DFT results

formula & space group & theory & surface energy [J/m2] \\
\hline
Rb$_3$CuO$_2$ (001) surface & P4$_1$2$_1$2, #92 & DFT (r2SCAN) & 0.36 \\